r²SCAN run on BaPtZn2 in R-3m, no. 166 finished: formation energy per atom = -0.59 eV per atom
CAM-B3LYP run on SnBrI3 in P21, at 1 GPa finished: theoretical energy band gap = 4.80 eV
HSEsol+SOC run on CuGaSeTe in I2_12_12_1, no. 24 finished: volume per atom = 24.0 Å³/atom
PBEsol run on Hf4O in Pm-3m, no. 221 finished: ρ(300 K) = 19.5 uOhm cm